Simulation summary

Cd₃SSeTe in Imm2, #44 was studied in GGA-PBE, where its mean electron mass equals 0.06 m_e. A neutral oxygen-site vacancy (V(O)) (4-fold site) in HfO₈TiZr₂ in I4̄, #82 (24-atom cell) was studied in HSE06 hybrid DFT, where its calculated widest gap near the Fermi level equals 3.092 eV and its calculated gap between filled and empty levels equals 1.661 eV. Within GGA-PBEsol, a neutral carbon-site vacancy (V(C)) (next to 2 C and 2 N) in BC₂N in P222₁, #17 (under -0.8% of biaxial strain in the (010) plane, 64-atom cell, from the pure elements) is found to have a defect formation energy of 4.83 eV. cubic gallium monoarsenide was studied in PBE+D3(BJ) (remark: doubtful: it includes the strain energy of another functional's geometry), where its energy of formation equals -0.30 eV/atom. Experimentally, it has a formation enthalpy of -71 kJ/mol (298 K). GeI₂LaY in R3m, #160 was studied in PET-OMAD-S+D3(BJ) (machine-learned potential), where its lowest optical phonon at the zone centre (negative if imaginary) equals 57.49 cm⁻¹. Within revPBE, a CuFeOSe(112̄0) slab in P3m1, #156 (7.0 Å film) (remark: not the ground state) is found to have a net moment of 0.99 μB/atom. Within rigid-ion Morse (force field), Mg₄O₇Zn₃ in C2/m, #12 is found to have a volume of 9.3 Å³/atom. A freestanding sheet of LiO₂Sb in P4mm, #99 (3 layers) was studied in rev-vdW-DF2, where its mean electron mass equals 0.37 m_e. Within GGA-PBEsol, silicon-site boron (B(Si)) in β-trisilicon tetranitride in P6₃/m, #176 (1 in 12) is found to have a lattice constant a of 7.568 Å, a lattice constant c of 2.884 Å, a mean distance from the doped site to its 4 nearest neighbours of 1.606 Å and a change in volume per atom of -2.508 %. a c-elemental silicon(111) slab (15.7 Å film, hydrogen-capped) was studied in r2SCAN meta-GGA, where its ionization energy equals 4.87 eV. Within GGA-PBEsol, Li3SbTe4 in P-43m is found to have a calculated widest gap near the Fermi level of 1.203 eV and a calculated gap between filled and empty levels of 0.739 eV. Carbon-site phosphorus (P(C)) in C₂Na₂Pd in P3̄m1, #164 (1 in 12) was studied in SevenNet-0 (machine-learned potential), where its substitution energy equals 1.02 eV.